DFT results

Q: What does DFT-PBEsol give for In substituting for Si (In_Si) (site 1 of 5) in monoclinic ordered Ge₀.₅Si₂.₅N₄ (Pm, No. 6) (1 in 10) (remark: doubtful: the moment doesn't fit the electron count, so bands are partly filled on this k-mesh)?
A: The calculated widest gap near the Fermi level is 3.435 eV and the calculated gap between filled and empty levels is 0.000 eV.

Q: What does hybrid DFT (HSE06) give for Sn substituting for Al in AlN (Fm-3m) (1 in 16) (remark: doubtful: the moment doesn't fit the electron count, so bands are partly filled on this k-mesh)?
A: The calculated widest gap near the Fermi level is 3.156 eV, the calculated gap between filled and empty levels is 0.000 eV, the net spin moment of the cell is 0.750 μB and the largest spin moment on one atom is 0.324 μB.
In the lab, undoped AlN (wurtzite, P63mc) shows a band gap of 6.2 eV (300 K, direct).

Q: What does DFT-PBEsol give for a neutral N vacancy (V_N) (next to 1 Al and 3 In) in trigonal ordered In₀.₅Al₀.₅N (P3m1, No. 156) (under +1.6% of biaxial strain in the (0001) plane (on the ordered crystal's own axes), 36-atom cell)?
A: The mean outward shift of the defect site's first shell of neighbours is -0.063 Å and the largest shift of a host atom is 0.235 Å.

Q: What does DFT-PBE give for the (112̄0) trigonal InGaAlSb₃ surface (P3m1, No. 156) (4.5 Å film)?
A: The ionization potential is 4.92 eV.

Q: What does DFT-PBE give for the neutral As self-interstitial (Asᵢ) in trigonal Ga₂NAs (P3m1, No. 156) (32-atom cell)?
A: The largest shift of a host atom is 2.172 Å.

Task: estimate the optB88-vdW result for a neutral Pt-on-Al antisite (next to 6 Al, 3 Cu and 1 Pt) in Pt2CuAl6 (P-3m1) (36-atom cell, from the pure elements) (remark: doubtful: it includes the strain energy of another functional's geometry).
Answer: defect formation energy 0.06 eV

Task: estimate the DFT-PBE result for the (0001) rhombohedral yttrium oxide surface (R3̄c, No. 167) (7.6 Å film).
Answer: mean distance to the nearest neighbour 2.164 Å, distance between the film's outermost nuclei 5.925 Å and shortest distance between two atoms 2.073 Å

Task: estimate the PET-MAD-S 1.6 (machine-learned potential) result for the (100) orthorhombic TiTaS₂ surface (Imm2, No. 44) (6.6 Å film).
Answer: surface energy 1.47 J/m²

Q: What does PET-OMat-S (machine-learned potential) give for orthorhombic NbW₂O₈ (Amm2, No. 38)?
A: The volume is 12.3 Å³ per atom.

Task: estimate the DFT (LDA) result for Hf substituting for Ti (Hf_Ti) in orthorhombic titanium monosilicide (Cmmm, No. 65) (1 in 16) (remark: doubtful: it includes the strain energy of another functional's geometry).
Answer: substitution energy 0.29 eV

Task: estimate the hybrid DFT (HSE06) result for Ge7Si (P3m1).
Answer: calculated widest gap near the Fermi level 0.742 eV and calculated gap between filled and empty levels 0.742 eV

Task: estimate the SevenNet-0 (machine-learned potential) result for the (0001) hcp cobalt surface (P6₃/mmc, No. 194) (10.1 Å film).
Answer: surface energy 1.78 J/m²
As measured, Co (β (HCP), P63/mmc) has a mean surface energy of 2.1 J/m².

Q: What does DFT-PBEsol give for Ga2PAs (Cm)?
A: The mean distance from Ga to its 4 nearest neighbours is 2.402 Å.

Task: estimate the DFT-PBEsol result for the (100) alpha-potassium bifluoride surface (14.0 Å film).
Answer: ionization potential 8.30 eV

Q: What does DFT (r2SCAN) give for the (112̄0) hexagonal LuThAl₆ surface (P6̄m2, No. 187) (9.4 Å film)?
A: The calculated band gap is 0.00 eV.

Task: estimate the DFT (LDA) result for a (010) film of Fe3Co (about 8 Å thick ({110} on the underlying cubic axes)).
Answer: density of states within about 0.2 eV of the Fermi level 0.962 states/eV per atom, spin polarisation near the Fermi level -47.83 % and largest spin moment on one atom 2.749 μB